Simulation summary

Task: estimate the r2SCAN + spin-orbit coupling result for CrPO$_4$·H$_2$O (space group C2/c).
Answer: magnetic anisotropy energy 0.027 meV per magnetic atom

Q: What does r2SCAN + spin-orbit coupling give for CoFe (space group P4mm)?
A: The magnetic anisotropy energy is -0.020 meV per magnetic atom.

Q: What does r2SCAN + spin-orbit coupling give for FeLa$_3$LiO$_8$Sr (space group Amm2)?
A: The magnetic anisotropy energy is 0.97 meV per magnetic atom.

Task: estimate the r2SCAN + spin-orbit coupling result for Cr$_3$RhV$_4$ (space group P4/mmm).
Answer: magnetic anisotropy energy -0.011 meV per magnetic atom

Task: estimate the r2SCAN + spin-orbit coupling result for GaO$_4$Ru (space group P2$_1$/c).
Answer: magnetic anisotropy energy 0.26 meV per magnetic atom

Q: What does r2SCAN + spin-orbit coupling give for Ni7Pt3 (space group C2/m)?
A: The magnetic anisotropy energy is 0.39 meV per magnetic atom.

Q: What does r2SCAN + spin-orbit coupling give for angelellite (As$_2$Fe$_4$O$_{11}$) (space group P$\bar{1}$)?
A: The magnetic anisotropy energy is 0.062 meV per magnetic atom.

Task: estimate the r2SCAN + spin-orbit coupling result for Sr3Ir2O9 (space group R-3c).
Answer: magnetic anisotropy energy 9.9 meV per magnetic atom

Q: What does r2SCAN + spin-orbit coupling give for manganese iodate (space group P2$_1$)?
A: The magnetic anisotropy energy is 0.20 meV per magnetic atom.

Q: What does r2SCAN + spin-orbit coupling give for CrNi$_{15}$Sn$_4$ (space group P4/mmm)?
A: The magnetic anisotropy energy is -0.13 meV per magnetic atom.

Task: estimate the r2SCAN + spin-orbit coupling result for FeGa$_2$Ir$_2$NiTi$_2$ (space group P$\bar{4}$m2).
Answer: magnetic anisotropy energy 1.1 meV per magnetic atom

Q: What does r2SCAN + spin-orbit coupling give for CuGaV$_2$ (space group Pmmm)?
A: The magnetic anisotropy energy is 0.017 meV per magnetic atom.

Q: What does r2SCAN + spin-orbit coupling give for PdPt$_2$Rh (space group P4/mmm)?
A: The magnetic anisotropy energy is 2.6 meV per magnetic atom, the magnetic anisotropy field is 39 T, the magnetic hardness parameter is 6.56 and the bound on the energy product is 41 kJ/m³.

Task: estimate the r2SCAN + spin-orbit coupling result for Ir$_2$Ni$_2$Rh (space group P$\bar{3}$m1).
Answer: magnetic anisotropy energy 1.6 meV per magnetic atom

Q: What does r2SCAN + spin-orbit coupling give for Fe$_2$Pd$_8$Sc (space group C2/m)?
A: The magnetic anisotropy energy is 0.19 meV per magnetic atom and the magnetic anisotropy field is 1.7 T.

Task: estimate the r2SCAN + spin-orbit coupling result for Cl$_6$InVY (space group P$\bar{3}$1c).
Answer: magnetic anisotropy energy -0.017 meV per magnetic atom